Calculated properties

| Formula | Space group | Case | Theory | Remark | Result |
|---|---|---|---|---|---|
| (100) Ta4CS5 surface | C2/m, monoclinic | 14.6 Å thick | MS1 | - | calculated band gap 0.00 eV |
| Sr3Ni4Cu4 | I-42m, tetragonal | cobalt incorporated on the copper sublattice, site fraction 1/12 | PBEsol | - | density of states within about 0.4 eV of the Fermi energy 0.675 states/eV per atom; electron spin polarization in an energy window around EF -21.21 %; total spin moment per cell 2.462 μ_B; maximum site-projected spin moment 1.603 μ_B |
| AlB2-type YSi2 | - | indium incorporated on the yttrium sublattice, site fraction 1/8 | LDA | - | density of states within about 0.4 eV of the Fermi energy 0.506 states/eV per atom |
| Sr2Cu2CoO2Se2 | I4/mmm, tetragonal | manganese incorporated on the copper sublattice, site fraction 1/8 | HSE06 | - | total spin moment per cell 16 μ_B; maximum site-projected spin moment 4.197 μ_B |
| (001) Al2Ge2O7 surface | C2/c, monoclinic | 9.1 Å thick | r²SCAN | - | surface formation energy 1.38 J/m^2 |
| Zn4SSe3 | Cm, monoclinic | neutral vacant selenium site (site 3 of 3), 32-site supercell | r²SCAN+rVV10 | - | calculated largest gap near EF 2.222 eV; calculated energy separation between the highest filled and lowest empty states 2.222 eV |
| RbK2ReO4 | I-4 | - | SCAN+rVV10 | doubtful | electron effective mass m* 3.38 m_e |
| (100) TaAu5 surface | C2/m, monoclinic | 11.9 Å thick | r²SCAN+rVV10 | - | vacuum work function 4.60 eV |
| MgCu6Al | P-6m2, hexagonal | - | HSE06 | - | density of states within about 0.4 eV of the Fermi energy 0.241 states/eV per atom |
| Sr2NiCuAs2 | P-6m2 | neutral Cu vacancy, 24-atom cell | PBEsol | doubtful | density of states within about 0.4 eV of the Fermi energy 0.494 states/eV per atom |
| B11 TiAg | P4/nmm, tetragonal | antimony incorporated on the titanium sublattice, site fraction 1/16 | r²SCAN | - | substitutional energy -0.22 eV |
| In7GaSe6S2 | P3m1, trigonal | lead incorporated on the indium sublattice (site 2 of 7), site fraction 1/21 | HSE06+D3(BJ) | doubtful | calculated largest gap near EF 0.389 eV |
| Ca2CoNaN | P4/mmm, tetragonal | - | PBEsol | - | calculated band gap 0.00 eV |
| (0001) Cs2TaBr6 surface | P-3m1, trigonal | 18.8 Å thick | r²SCAN+SOC | - | vacuum work function 3.50 eV |
| (100) NbRuAu surface | Cmcm, orthorhombic | 4.6 Å thick | PBEsol | - | vacuum work function 4.51 eV |
| (010) Mg2AgInSe4 surface | Cm, monoclinic | 8.5 Å thick | r²SCAN | - | calculated band gap 1.67 eV |
| Mg4In4Ga | Cm, monoclinic | - | MS-PBEl | - | density of states within about 0.4 eV of the Fermi energy 0.401 states/eV per atom |
| RuRh2NiAl4 | P4mm | (110) surface, 8.4 Å film | r²SCAN | - | density of states within about 0.2 eV of the Fermi energy 0.404 states/eV per atom |
| Sn2PtS6 | C2/m | sheet, 1 layer | rVV10 | - | hole effective mass (harmonic mean over directions) 0.533 m_e |
| hexagonal LiMnBO3 | - | palladium incorporated on the lithium sublattice, site fraction 1/6 | PBEsol | not the ground state | substitutional energy 4.60 eV |
| (10-10) CoPtF6 surface | R-3, rhombohedral | 4.3 Å thick | PBEsol | - | maximum site-projected spin moment 2.812 μ_B |
| CsCrVCl6 | P312, trigonal | neutral lithium interstitial, 27-atom simulation cell, with respect to the elemental phases | SCAN+rVV10 | doubtful: it includes the strain energy of another functional's geometry | energy of formation -1.82 eV |
| SnAg2InBi | P3m1, trigonal | - | r²SCAN | - | ΔHf 0.07 eV per atom |
| (100) ScHfSn surface | P4/nmm, tetragonal | 12.5 Å thick | rev-vdW-DF2 | doubtful: it includes the strain energy of another functional's geometry | surface formation energy 1.69 J/m^2 |
| Nb8InHgAl2C4 | Imm2 | - | PET-OMat-S (machine-learned potential) | - | V/N 15.5 Å^3/atom |
| MgInBi | F-43m, cubic | neutral bismuth antisite on the indium site, 24-atom simulation cell, with respect to the elemental phases | HSE06 | doubtful: it includes the strain energy of another functional's geometry | energy of formation 0.68 eV |
| PdNi7 | Fm-3m, cubic | cadmium incorporated on the palladium sublattice, site fraction 1/4 | r²SCAN | - | density of states within about 0.4 eV of the Fermi energy 1.182 states/eV per atom; maximum site-projected spin moment 0.836 μ_B |
| RaSr2S3 | P-3m1 | neutral Sr-on-Ra antisite, 24-atom cell, from the pure elements | r²SCAN+D3(BJ) | - | energy of formation -0.33 eV |
| Mo3WOs2Te8 | P1, triclinic | - | HSE06 | - | ΔHf -0.30 eV per atom |
| Ca2OsInO6 | P2_1/c, monoclinic | - | r²SCAN+rVV10 | not the ground state | maximum site-projected spin moment 1.625 μ_B |
| SnS | Amm2 | N substituting for S (4-fold site), 1 in 12 | r²SCAN+rVV10 | - | density of states within about 0.4 eV of the Fermi energy 0.171 states/eV per atom |
| RbMgIrCl6 | P312, trigonal | neutral vacant chlorine site, 27-site supercell | r²SCAN+D3(BJ)-ATM | - | calculated largest gap near EF 1.702 eV; calculated energy separation between the highest filled and lowest empty states 1.702 eV |